Simulation summary

Crystal; Case; Method; Remark; Initial-state O 1s binding energy relative to the average for oxygen in the defect-free film [eV]; ΔEB(O 1s, initial state) with respect to the same site in the defect-free cell [eV]
amorphous In-Zn oxide (In:Zn = 1:2); "O atom (bonded to 2 In and 1 Zn; to 3 In and 1 Zn without the defect; 3.21 Å from the defect) at an O vacancy (charge +2; the missing O was bonded to 3 In and 1 Zn; nearest metals In at 2.3 Å, Zn at 2.5 Å, In at 2.7 Å, In at 3.2 Å and In at 3.3 Å)"; r2SCAN; "not checked against measurements; a learned potential made the glass; without the cell's charged background, about 0.2 eV higher per unit of positive charge; with the core hole its sign may differ"; -0.19; -0.21
amorphous indium gallium zinc oxide with an atomic ratio of In:Ga:Zn = 2:1:1; "O atom (bonded to 3 In and 1 Zn; 3.63 Å from the defect) at an O vacancy (charge 0; the missing O was bonded to 4 In; nearest metals In at 1.7 Å, In at 1.9 Å, In at 2.4 Å, In at 2.7 Å and In at 3.6 Å)"; r2SCAN; "not checked against measurements; a learned potential made the glass; with the core hole its sign may differ"; 0.07; 0.24